gaseous InH2(OH2), name: aquadihydridoindium
functional: CCSD(T)//ωB97X-D3(BJ)
remark: not checked against measurements
IE_v: 6.93 eV
first adiabatic ionization energy: 5.78 eV
vertical EA: 0.51 eV
EA_ad (anion is a loosely bound fragment complex): 1.57 eV
anion vertical detachment energy (anion consists of loosely bound fragments): 2.27 eV

gas-phase reaction MoOBr3 → MoBr3 + O
functional: CCSD(T)//PBE0-D3(BJ)
remark: not checked against measurements
bond dissociation enthalpy at 298 K: 592.0 kJ/mol

beta-Si₃N₄, Ir interstitial defect (Irᵢ), total magnetic moment 2 μB for q = +1 and 1 μB for q = 0
functional: HISS + one-dimensional multiphonon theory with HSE06 coupling
remark: from an extrapolated curve; depends on where the coupling is taken; such values missed their lab check badly, and real capture can be far faster
direct multiphonon hole capture cross-section at 300 K, charge state 0: 1.9e-23 cm²

amorphous multicomponent oxide with In, Ga and Zn cations in a mole ratio of 2:2:1, H on metal at interstitial H (charge -1)
functional: HSE06 on r²SCAN geometries
remark: such values missed their lab check, which had only other elements; a learned potential made the glass; some sites aren't minima in HSE06; some sites include a lasting rearrangement of the glass; most sites probably have a lower form
size of the quadrupole coupling C_Q of ²H (mean over the 4 sites where it's bonded to 1 In): 0.058 MHz
size of the quadrupole coupling C_Q of ²H (mean over the 8 sites where it's bonded to 2 In): 0.057 MHz
size of the quadrupole coupling C_Q of ²H (mean over the 4 sites where it's bonded to 1 In and 1 Ga): 0.058 MHz
size of the quadrupole coupling C_Q of ²H (mean over the 5 sites where it's bonded to 1 In and 1 Zn): 0.061 MHz

indium gallium zinc oxide InGaZnO₄ (P2/m, no. 10), N interstitial defect (Nᵢ), ordered-cation model, N↑ − N↓ equivalent to 0 μB at q = +5 and 1 μB at q = +4
functional: r²SCAN
remark: one charge is never the lowest (negative U); an unsure charge correction; the carrier changes its orbital on the way; one charge would lose its carrier to a band; such barriers missed their lab check, and real ones can be far lower
classical h⁺ capture barrier (CCD curve crossing, q_initial = +4): 0.84 eV

amorphous Al2O3 with 7.2 F per nm², reaction F* + RuO4 → RuO4F* (bound by one of its O in the place of that F), 1.11 nm² cell, gas at 10 Pa
functional: transition-state theory on rev-vdW-DF2//r²SCAN+rVV10
remark: this method missed its lab check on sticking probabilities; one patch of a glass that a learned potential made; the slab has a lower form
activation energy of the reaction from the adsorbed state, from the local Arrhenius slope at 250 °C: 1.05 eV
log10(k/s⁻¹) from the adsorbed state at 250 °C: 2.0
decadic logarithm of the reverse reaction rate constant, k in s⁻¹, at 250 °C: 10.2
log10 of the site-normalized forward reaction rate in s⁻¹ at 250 °C, treating the reaction as irreversible: -3.6

the product complex of the gas-phase abstraction RhCl3 + H → RhCl2 + HCl, doublet
functional: ωB97X-D3(BJ)
remark: a ground state's spin is unsure
entropy difference ΔS vs. free reactants (298 K, 1 bar): -88.4 J/(mol K)

amorphous form of Ga₂O₃, O atom (bonded to 3 Ga at 1.83 to 2.04 Å), defect-free, melt-quenched sample 3
functional: LAK on r²SCAN geometries
remark: such values missed their lab check; a learned potential made the glass
¹⁷O quadrupolar coupling constant C_Q: 5.63 MHz

AlH(CH₃)₂ on Al/Ni-terminated NiAl(110) with 8.5 preadsorbed CO per nm², simulation cell of 0.94 nm² in the surface plane
functional: optB88-vdW//rev-vdW-DF2
remark: the same calculation in rev-vdW-DF2 missed its lab check on clean surfaces
ΔE_ads (negative for stable adsorption): -1.04 eV

the aqueous equilibrium [NbOCl(OH)3(H2O)]⁻ ⇌ [NbOCl(OH)4]²⁻ + H⁺
functional: LC-ωPBE-D3(BJ)/SMD//B3LYP-D4 with no outer waters and a literature proton hydration energy
remark: the same calculation in ωB97M-V/SMD missed its lab check; the method's mean absolute error on like measurements is 4.1 log units
ionisation constant pKa at 25 °C: 11.3

amorphous form of In₂O₃, In atom (bonded to 6 O; 2.62 Å from the defect) at interstitial H (charge +1; as a hydroxyl; nearest metals In at 2.6 Å, In at 2.6 Å, In at 2.8 Å, In at 2.8 Å and In at 3.5 Å)
functional: HSE06 on r²SCAN geometries
remark: such values missed their lab check, which had only other elements; a learned potential made the glass; the sign means little, as η is near 1
¹¹⁵In NMR quadrupolar coupling parameter C_Q: 134 MHz

planar-constrained hexagonal h-AlN with 12.5% of the cations replaced by Zn and 12.5% by Si, fully relaxed Al₃₆Zn₆Si₆N₄₈ supercell, one special quasi-random structure
functional: r²SCAN+rVV10
remark: not checked against measurements
relative energy (wurtzite phase = 0): 288.2 meV per formula unit

monoclinic Hf₀.₅Zr₀.₅O₂, space group P21/c, doped with barium (6.25% of cation sites) and containing 3.12% compensating oxygen vacancies, in-plane lattice fixed to the polar phase's (111) plane at +2% biaxial strain, most stable orientation of this phase, one Hf₁₅Zr₁₅Ba₂O₆₂ special quasirandom structure
functional: LDA
remark: not checked against measurements
minimum pseudocubic lattice parameter: 4.927 Å
middle pseudocubic lattice parameter: 5.112 Å
longest pseudocubic lattice constant: 5.300 Å

gaseous SiBr2I, name: dibromoiodosilyl radical
functional: ωB97M-V//ωB97X-D3(BJ)
remark: not checked against measurements
IE_v: 8.38 eV
vertical EA: 2.29 eV
adiabatic electron affinity (AEA): 3.26 eV
vertical electron detachment energy of the anion: 3.83 eV

dissociation of cyclo[C(CHCH₂)CHCHCHCH]* into cyclo[C(CHCH₂)CCHCHCH]* and H* on the Si-terminated IrSi(011) surface (axes b < a < c)
functional: optB88-vdW//rev-vdW-DF2
remark: the same calculation in rev-vdW-DF2 missed its lab check
reaction barrier measured from the adsorbed reactant: 1.14 eV

adsorbed Al cluster of size n = 3 on an isolated MoS₂ monolayer with a 1/16 fraction of S vacancies in its top S plane, most stable isomer not lying flat on the surface
functional: r²SCAN+rVV10
shortest Al-Al distance in the cluster: 2.69 Å
d_min to surface S: 2.42 Å
Σq_Bader over the cluster atoms: 2.28 e
μ_spin(cluster), Hirshfeld: 0.6 μ_B
metal–support adhesion energy of the whole cluster, with the free cluster held in its adsorbed shape (positive if bound): 2.49 eV